Q: What does r²SCAN give for orthorhombic Sc$_{5}$AlN$_{6}$ (space group Pmmm, No. 47)?
A: The formation energy is -2.01 eV per atom.

Q: What does GGA-PBEsol give for Sc2Se (space group P63/mmc)?
A: The formation energy is -1.03 eV per atom.

Task: estimate the GGA-PBEsol result for tetragonal RhCo$_{3}$Al$_{4}$ (space group P4/mmm, No. 123).
Answer: formation energy -0.73 eV per atom

Task: estimate the SOGGA result for tetragonal ordered Mg$_{0.75}$Hg$_{0.25}$O (space group P4/nmm, No. 129).
Answer: formation energy -1.96 eV per atom

Q: What does TM give for tetragonal NiZnGa (space group P4$_{2}$/mmc, No. 131)?
A: The formation energy is -0.26 eV per atom.

Q: What does LDA give for Rb2AuAs (space group Cmcm)?
A: The formation energy is -0.52 eV per atom.

Task: estimate the GAM result for Ga5P2Sb3 (space group R3m).
Answer: formation energy -0.15 eV per atom

Task: estimate the GGA-PBEsol result for CaMg2CdO4 (space group Cmmm).
Answer: formation energy -2.28 eV per atom